First-principles data

HSE06 gives the Sc-Zr pair (Sc(Hf)–Zr(Hf)) in monoclinic HfO2 in P2_1/c, #14 (charge 0, spin 1/2, about C1 symmetry, nucleus: O with 2 Hf at 2.02 to 2.11 Å and 1 Sc at 2.06 Å, 2.77 Å from the atom with the most spin) a ¹⁷O HFC principal value A_ii (lowest in magnitude) of -0.24 MHz, an oxygen-17 hyperfine interaction tensor eigenvalue with the middle absolute value of -0.41 MHz, a largest-magnitude principal value of the ¹⁷O hyperfine tensor of -18.4 MHz and a core-polarisation term of the isotropic ¹⁷O HFCC of 4.94 MHz.

r2SCAN+rVV10 predicts that the band of the bend of OH bonded to Si (mixed with the Si-O stretch of OH bonded to Si; motion of the slab's own bonds; the lower in wavenumber of 2 such; one mode per cell) at the reacting site before the step O-SiMe3* + SiCl4 → O-SiCl3* + SiMe3Cl (earlier: SiMe3(NMe2) binds at O-H and loses NMe2 as HNMe2) on α-cristobalite SiO2(101) surface with 4.9 single silanol groups per nm² (supercell cross-section 1.6 nm²) has a contribution of the assigned motion to the band of 39 %.